Task: estimate the GGA-PBEsol result for Ba2SrPbSe4 (P2/m) (remark: doubtful).
Answer: mean electron effective mass 0.43 electron masses

Q: What does HSE06 give for Ti3Mo3PdAl (R3)?
A: The volume is 15 Å³ per atom.

Q: What does r²SCAN+rVV10 give for Cd2PbS3 (P63mc)?
A: The mean electron effective mass is 0.60 electron masses.

Q: What does r²SCAN give for Ba2HfTiRh2As4 (C222) (on the lattice of Ba2HfTiRh2P4)?
A: The mean distance to the nearest neighbour is 2.679 Å and the mean distance from the As site to its 4 nearest neighbours is 2.546 Å.

Task: estimate the BEEF-vdW result for hexagonal V4C2AsSe (P-6m2).
Answer: density of states within about 0.2 eV of the Fermi level 0.735 states/eV per atom

Task: estimate the TASK result for rhombohedral CaMgSe2 (R3m).
Answer: mean electron effective mass 0.73 electron masses

Q: What does PET-OMat-S (machine-learned potential) give for orthorhombic CsCuCdTe2 (Cmme) (remark: without LO-TO splitting)?
A: The highest zone-center phonon frequency is 257 cm⁻¹.

Task: estimate the LDA result for trigonal TiSn3S3Se5 (P3m1).
Answer: formation energy -0.6 eV per atom

Task: estimate the PET-MAD-S 1.6 (machine-learned potential) result for hexagonal ordered Hf0.5Zr1.5NbN3 (P-6m2).
Answer: elastic constant C44 154.7 GPa, Poisson's ratio (Hill average) 0.209, longitudinal speed of sound in a polycrystal 7.381 km/s, transverse speed of sound in a polycrystal 4.474 km/s and elastic Debye temperature 653.1 K

Q: What does r²SCANh+SOC give for rhombohedral ordered Cd0.2Zn0.8Se0.8Te0.2 (R3m) (under an applied pressure of 0.5 GPa)?
A: The volume is 25 Å³ per atom.

Q: What does MACE-MPA-0 (machine-learned potential) give for trigonal ordered Nb2W0.5Mo0.5 (P-3m1) (remark: without LO-TO splitting)?
A: The highest zone-center phonon frequency is 235 cm⁻¹.

Q: What does MS0 give for SrMgAu2Ge2 (P-3m1)?
A: The density of states within about 0.2 eV of the Fermi level is 0.346 states/eV per atom.

Q: What does SCAN give for monoclinic SrSe2 (C2/c)?
A: The computed band gap is 0.9 eV.

Q: What does r²SCAN give for trigonal TiSiC2 (P3m1) (under an applied pressure of 6 GPa) (remark: without LO-TO splitting)?
A: The highest zone-center phonon frequency is 771 cm⁻¹.

Q: What does r²SCAN give for cubic Au4InPd7 (P-43m)?
A: The density is 11.76 g/cm³, the mean distance to the nearest neighbour is 2.658 Å, the lattice constant a is 6.150 Å, the mean distance from In to its 4 nearest neighbours is 2.677 Å and the mean distance from Pd to its 4 nearest neighbours is 2.661 Å.

Q: What does r²SCAN give for trigonal Ga2AlAsSb2 (P3m1) (under uniaxial strain of +2.25% in the [0001] direction, other dimensions fixed)?
A: The mean distance to the nearest neighbour is 2.578 Å, the shortest distance from Ga to its first shell of neighbours is 2.488 Å and the longest distance from Ga to its first shell of neighbours is 2.702 Å.